Simulation summary

PBEsol predicts that the band of the torsion of OH bonded to Si (one mode per cell) at the reacting site before the step O-MoCl4* + SiH4 → O-MoHCl3* + SiH3Cl (earlier: MoCl5 binds at O-H and loses Cl as HCl) on (101) surface of α-cristobalite SiO2 with 4.9 Q³ silanols/nm² (1.6 nm² surface cell) (remark: such values missed their lab check in r2SCAN+rVV10) has a harmonic wavenumber of 528 cm-1.